Simulation summary

amorphous InGaZnO4 (cooled at 3 K/ps), O atom (bonded to 3 Ga; 2.69 Å from the defect) at an O vacancy holding one H (charge -1; as H on metal; the missing O was bonded to 2 Ga and 2 Zn; nearest metals Zn at 1.3 Å, Zn at 1.6 Å, Ga at 2.3 Å, In at 2.8 Å and Ga at 3.2 Å) by HSE06 on r2SCAN geometries (remark: such values missed their lab check; a learned potential made the glass; it may ionize in a larger cell; metals trap two of the electrons, and in HSE06 such forms are almost never as stable as charge +1) -> C_Q(¹⁷O) 6.11 MHz